Task: estimate the r²SCAN result for MgLaPd2 in #166.
Answer: density 7.169 g/cm³, mean distance to the nearest neighbour 2.802 Å, lattice constant a 4.538 Å, lattice constant c 14.65 Å and mean distance from the Pd site to its 10 nearest neighbours 2.951 Å

Task: estimate the mBEEF result for VMo3 in #71.
Answer: density of states within about 0.2 eV of the Fermi level 0.492 states/eV per atom and mean Fermi velocity 6.840 10⁵ m/s

Task: estimate the GGA-PBEsol result for MgLi4P2 in #136 (remark: doubtful: the cell is unstable against strain in DFT).
Answer: elastic constant C11 -152.2 GPa, elastic constant C12 256.9 GPa, elastic constant C13 10.75 GPa, elastic constant C33 79.23 GPa and elastic constant C44 36.99 GPa

Q: What does HSE give for Zr2PdSb3 in P-4m2 (remark: without LO-TO splitting)?
A: The highest zone-center phonon frequency is 197 cm⁻¹.